DFT results

crystalline Nb3MoC4 on amorphous ZrO2 with 7 O/nm² between them / r2SCAN with HSE06 band edges (remark: a learned potential made the glass; doubtful) / p-type Schottky barrier 3.561 eV
crystalline Ti3Cd on amorphous ZrO2 / r2SCAN with HSE06 band edges (remark: a learned potential made the glass; doubtful) / p-type Schottky barrier 4.19 eV
a-ZrO2 with a crystalline HfScN2 metal gate, with 4.5 interfacial O atoms per nm² / r2SCAN with HSE06 band edges (remark: a learned potential made the glass; doubtful) / p-type Schottky barrier 3.673 eV
a-B0.5Ga0.5O1.09N0.27 on top of 4H-SiC / r2SCAN with hybrid band edges (remark: a learned potential made the glass) / valence band offset (barrier for holes) 1.923 eV
a-Nb0.8Si0.2O2.06N0.23 on top of GaN / r2SCAN with hybrid band edges (remark: a learned potential made the glass) / valence band offset (barrier for holes) 1.027 eV
a-Sr0.8Si0.2O1.2 on top of 4H-SiC / r2SCAN with hybrid band edges (remark: a learned potential made the glass) / valence band offset (barrier for holes) 2.204 eV
a-Al2O3 with a crystalline Al3Mg metal gate, with 2 interfacial O atoms per nm² / r2SCAN with HSE06 band edges (remark: a learned potential made the glass; doubtful) / p-type Schottky barrier 5.222 eV
a-HfO2 with an AgFe metal gate / r2SCAN with HSE06 band edges (remark: a learned potential made the glass; doubtful) / p-type Schottky barrier 3.893 eV
CuW on amorphous Al2O3 / r2SCAN with HSE06 band edges (remark: a learned potential made the glass; doubtful) / p-type Schottky barrier 4.356 eV
a-LaScO3 on top of Si(100) / r2SCAN with dielectric-dependent hybrid r2SCAN band edges (remark: a learned potential made the glass; this method failed its lab check) / valence band offset (barrier for holes) 2.60 eV / barrier from the valence band of Si to the conduction band of LaScO3 2.94 eV [measured: the interface of Si with LaScO3: valence band offset 2.5 eV (Si's edge is the higher, film, internal photoemission)]
crystalline HfMoC2 on amorphous Al2O3 with 2 O/nm² between them / r2SCAN with HSE06 band edges (remark: a learned potential made the glass; doubtful) / p-type Schottky barrier 4.514 eV
a-Sc0.6Si0.4O1.7 on top of GaN / r2SCAN with hybrid band edges (remark: a learned potential made the glass) / valence band offset (barrier for holes) 1.049 eV